First-principles data

Zn-doped CuAlS2 (10^18.5 cm⁻³) grown at 600 °C with an anion share of 0.7 and a Cu share of 1 by our DFT code (r2SCAN) => common logarithm of the solubility per cubic centimeter 20.73, supersaturation Δμ -0.600 eV
Li-doped CuGaSe2 (10^17.2 cm⁻³) grown at 900 °C with an anion share of 1 and a Cu share of 1 by VASP (PBEsol with hybrid band edges) (remark: a lower limit) => common logarithm of the solubility per cubic centimeter 21.50